Simulation summary

We ran transition-state theory on optB88-vdW//r²SCAN+rVV10 (no better than guessing on published processes) on the initial uptake of RuO4 after the inhibitor N,N-dimethylaniline (100 Pa; a full layer wherever it stays) on bare (100) face of TiN vs. amorphous SiO2 with 4.1 OH per nm² (precursor partial pressure 10 Pa) (remark: r2SCAN+rVV10 missed its lab check on sticking probabilities; first steps on ideal surfaces, not a film's selectivity; one patch of a glass that a learned potential made; the limits are for a further step that takes 1 s or no time; the slab has a lower form; this approach missed its lab check on selectivity) and found that its lower limit of lg(r_TiN(100)/r_SiO2) at 150 °C is 10.1, its lower limit of lg(r_TiN(100)/r_SiO2) at 250 °C is 9.0, its lower limit of lg(r_TiN(100)/r_SiO2) at 350 °C is 8.2, its upper limit of the common logarithm of the ratio of the uptake rate on the (100) surface of TiN to that on SiO2 at 150 °C is 22.2, its upper limit of the common logarithm of the ratio of the uptake rate on the (100) surface of TiN to that on SiO2 at 250 °C is 21.1 and its upper limit of the common logarithm of the ratio of the uptake rate on the (100) surface of TiN to that on SiO2 at 350 °C is 20.3.